Crystal & Symmetry & System & Method & Result \\
\hline
hexagonal Hf₃Ti₃Ge₂Si & #189 & - & HSE06 & density of electronic states g(E) within roughly 0.2 eV on either side of the Fermi level 0.334 states/eV per atom \\
cubic ordered Ge₀.₇₅Sn₀.₂₅ & #225 & - & r2SCAN & density of electronic states g(E) within roughly 0.2 eV on either side of the Fermi level 0.570 states/eV per atom \\
CrNi5 & P4/mmm & - & PBEsol+SOC & density of electronic states g(E) within roughly 0.2 eV on either side of the Fermi level 1.550 states/eV per atom; maximum spin magnetic moment on a single atom 0.594 Bohr magnetons; maximum absolute site-resolved orbital moment m_orb 0.043 Bohr magnetons \\
tetragonal titanium cobalt phosphide TiCo₂P₂ & #139 & - & PBEsol+SOC & density of electronic states g(E) within roughly 0.2 eV on either side of the Fermi level 0.707 states/eV per atom; maximum spin magnetic moment on a single atom 0.365 Bohr magnetons; maximum absolute site-resolved orbital moment m_orb 0.011 Bohr magnetons \\
rhombohedral La-Rh-Li-In compound La₄RhLi₂In & #166 & - & r2SCAN & density of electronic states g(E) within roughly 0.2 eV on either side of the Fermi level 0.842 states/eV per atom \\
tetragonal Ni-Ir-Cu compound NiIrCu₆ & #123 & -1% (001) biaxial strain & PBEsol & density of electronic states g(E) within roughly 0.2 eV on either side of the Fermi level 0.751 states/eV per atom; energy difference ΔE with respect to the unstrained lattice 0.837 meV atom⁻¹; half-trace of the in-plane stress tensor (compression negative) -0.993 GPa \\
Pt8Cu & I4/mmm & on the lattice of Rh8Cu & AM05 & density of electronic states g(E) within roughly 0.2 eV on either side of the Fermi level 1.116 states/eV per atom \\
tetragonal lanthanum palladium indium silicide LaPdIn₂Si & #107 & - & LDA & density of electronic states g(E) within roughly 0.2 eV on either side of the Fermi level 0.311 states/eV per atom \\
orthorhombic ordered Ta₀.₇₅Nb₀.₂₅ & #63 & - & LAK & density of electronic states g(E) within roughly 0.2 eV on either side of the Fermi level 1.193 states/eV per atom \\
tetragonal Ta-Nb-Mo compound Ta₄Nb₄Mo & #139 & - & PBEsol & density of electronic states g(E) within roughly 0.2 eV on either side of the Fermi level 1.183 states/eV per atom \\
monoclinic Cr-Pd-Au compound CrPdAu₆ & #12 & - & r2SCAN & density of electronic states g(E) within roughly 0.2 eV on either side of the Fermi level 0.350 states/eV per atom; spin polarization ratio near the Fermi energy 3.22 % \\
rhombohedral chromium molybdenum oxide CrMoO₃ & #167 & - & PBEsol+SOC & density of electronic states g(E) within roughly 0.2 eV on either side of the Fermi level 0.832 states/eV per atom; maximum spin magnetic moment on a single atom 3.362 Bohr magnetons; maximum absolute site-resolved orbital moment m_orb 0.047 Bohr magnetons \\
hexagonal Lu₂AsTe & #194 & - & HSE12 & density of electronic states g(E) within roughly 0.2 eV on either side of the Fermi level 0.338 states/eV per atom \\
tetragonal platinum gallium arsenide Pt₅GaAs & #123 & under +3% shear between [100] and [001] & r²SCAN-L & density of electronic states g(E) within roughly 0.2 eV on either side of the Fermi level 0.169 states/eV per atom \\
Mo5Al2C3 & R-3m & - & r2SCAN & density of electronic states g(E) within roughly 0.2 eV on either side of the Fermi level 0.645 states/eV per atom \\
hexagonal Nb₄ZnC₂As & #187 & +1.5% (0001) biaxial strain & r2SCAN & density of electronic states g(E) within roughly 0.2 eV on either side of the Fermi level 0.334 states/eV per atom; energy difference ΔE with respect to the unstrained lattice 6.410 meV atom⁻¹; half-trace of the in-plane stress tensor (compression negative) 4.677 GPa \\